Computed values

Q: What does r2SCAN-L give for orthorhombic VAl (space group #65)?
A: The formation energy is -0.3 eV/atom.

Q: What does HSE06 hybrid DFT give for hexagonal TiTaInC (space group #187)?
A: The formation energy is -0.7 eV/atom.

Task: estimate the HSE06 hybrid DFT result for orthorhombic Ba2HfTiRh2Sb4 (space group #21).
Answer: formation energy -0.8 eV/atom

Q: What does DFT (PBEsol) give for cubic Al4N3P (space group #215)?
A: The formation energy is -1.0 eV/atom.

Q: What does RPA@r2SCAN give for rhombohedral ZnHfO3 (space group #148)?
A: The formation energy is -2.9 eV/atom.

Q: What does DFT-LDA give for rhombohedral WTaTe4 (space group #160) (remark: doubtful: it includes the strain energy of another functional's geometry)?
A: The formation energy is -0.1 eV/atom.

Q: What does r2SCAN meta-GGA give for rhombohedral CdGa4Sb4S (space group #160)?
A: The formation energy is -0.3 eV/atom.

Task: estimate the optB88-vdW result for Pd5In (space group P-62m).
Answer: formation energy -0.3 eV/atom

Q: What does PBEsol+D3(BJ) give for monoclinic Cu2CdSnSeSTe2 (space group #8)?
A: The formation energy is -0.2 eV/atom.

Task: estimate the r2SCAN meta-GGA result for Zr2NiAs4 (space group P-4m2).
Answer: formation energy -0.9 eV/atom

Task: estimate the r2SCAN meta-GGA result for tetragonal CoNi2Ge3 (space group #123).
Answer: formation energy 0.1 eV/atom

Q: What does r2SCAN+D3(BJ)-ATM give for tetragonal In4GeBi2S (space group #121)?
A: The formation energy is -0.2 eV/atom.